Calculations on Mg3CrV16O36 (space group P1, No. 1) with r²SCAN+U yield a formation energy from the elements of -2.5 eV/atom.
Calculations on CuC2N3 (copper(I) dicyanamide) (space group Cmcm, No. 63) with r²SCAN+rVV10 yield a formation energy from the elements of 0.3 eV/atom.
With r2SCAN meta-GGA, we obtain for Tm3Co2Si7 (space group Cmmm, No. 65) a formation energy from the elements of -0.6 eV/atom.
Calculations on Hg8Cd7PtO16 (space group C2/m, No. 12) with r2SCAN meta-GGA yield a formation energy from the elements of -0.8 eV/atom.
Calculations on Al4Bi3As (space group I-42m, No. 121) with r²SCAN+rVV10 yield a formation energy from the elements of -0.1 eV/atom.
With r²SCAN+rVV10, we obtain for BeCN2 (space group I-4m2, No. 119) a formation energy from the elements of -0.6 eV/atom.
Calculations on wurtzite BeO (space group P63mc) with HSE06 hybrid DFT yield a formation energy from the elements of -2.9 eV/atom. Measurements on it find a formation enthalpy of -145.4 kcal/mol (α, 298 K).
With r2SCAN meta-GGA, we obtain for Cu2ZnSiSeS3 (space group Pc, No. 7) a formation energy from the elements of -0.6 eV/atom.